| compound | space group | case | experimental value | functional | remark | result |
|---|---|---|---|---|---|---|
| MoAlN2 | P3m1 | - | - | r2SCAN | - | lattice constant a 2.993 angstrom; lattice parameter c 5.733 angstrom; mass density 5.633 g/cm^3; average nearest-neighbor distance ⟨dNN⟩ 1.906 angstrom |
| TaNb3Ga2B2 | Cm | - | - | PET-OMat-S (machine-learned potential) | - | GH 89.01 GPa; Young's modulus (Voigt–Reuss–Hill average) 224.0 GPa; highest zone-center phonon frequency of the computed cell 667.7 cm-1; ΔE_mix vs. R3m Ta2GaB and R3m Nb2GaB 1.353 meV atom⁻¹; Poisson's ratio (Hill) 0.259; longitudinal sound speed in the polycrystalline material 5.710 km/s |
| rhombohedral LaGaO3 | R-3c | -2% uniaxial strain along [0001] | - | PBEsol | - | lowest optical phonon frequency at Γ (imaginary shown as negative) 60.15 cm-1; average lattice thermal conductivity at room temperature 3.964 W m⁻¹ K⁻¹; κL (⊥ c, 300 K) 3.678 W m⁻¹ K⁻¹; κL,c(300 K) 4.535 W m⁻¹ K⁻¹; κl,avg (300 K, no isotope scattering) 3.971 W m⁻¹ K⁻¹ |
| In2AlGaTe4 | C2 | - | - | vdW-DF2 | - | volume 39 Å³/atom |
| magnesium cadmium zinc oxide (Mg4CdZnO6) | P-3m1, #164 | [0001] axis strained uniaxially by -2.4% | - | r2SCAN | - | average lattice thermal conductivity at room temperature 10.79 W m⁻¹ K⁻¹; κL (⊥ c, 300 K) 12.36 W m⁻¹ K⁻¹; κl,avg (300 K, no isotope scattering) 11.15 W m⁻¹ K⁻¹ |
| Mg2STe | R3m, #160 | - | - | r2SCAN | without LO-TO splitting | highest phonon wavenumber at q = 0 (without LO–TO splitting) 349 cm-1 |
| monoclinic silver(I) carbonate | - | (010)-plane biaxial strain: -1.5% | - | PBEsol | - | energy relative to the unstrained structure 1.606 meV atom⁻¹; average of the two in-plane principal stresses (tension taken as positive) -1.407 GPa |
| CsNO2 (caesium nitrite) | C2, #5 | - | CsNO2 (Pm-3m): formation enthalpy = -369.45 kJ/mol (298.15 K) | r2SCAN | - | ΔHf -1.0 eV per atom |